{"formula": "ScZr2Rh4Zn", "sg": "R-3m", "case": "Li substituting for Zn, 1 in 4", "xc": "PBEsol", "average DOS within approximately ±0.4 eV of the Fermi level [states/eV per atom]": 0.552}
{"formula": "TaCu2Al", "sg": "P4/mmm", "case": "(110) surface, 8.1 Å film", "xc": "r2SCAN", "surface formation energy [J m-2]": 2.0}
{"formula": "Ca4MnHgO6", "sg": "C2/m", "xc": "HSE06", "computed band gap E_g [eV]": 1.8}
{"formula": "ScTi3", "sg": "Pmmn", "case": "(001) surface, 15.7 Å film", "xc": "LDA", "average DOS within approximately ±0.2 eV of the Fermi level [states/eV per atom]": 1.400}
{"formula": "Co2NiTe6", "sg": "P-31m", "xc": "LDA", "enthalpy of formation [eV/atom]": -0.3}
{"formula": "Co2AgCu", "sg": "I4/mmm", "case": "neutral Ag vacancy defect, 36-atom cell, μ_i = μ_i(pure element)", "xc": "PBEsol", "formation energy E_f [eV]": 1.0}
{"formula": "HfTiSi2O8", "sg": "C222", "case": "neutral Hf vacancy defect, 48-site supercell", "xc": "HSE06", "average outward displacement of the defect's nearest neighbors [Å]": 0.231, "largest host-atom relaxation distance [Å]": 0.563}
{"formula": "epsilon-diindium trisulfide", "case": "Y at the In position, 1 out of 12", "xc": "HSE06", "computed widest gap in the density of states around E_F [eV]": 1.613, "computed HOMO-LUMO gap [eV]": 1.613, "experiment": "undoped In2S3 (β, I41/amd): band gap = 2.1 eV (indirect)"}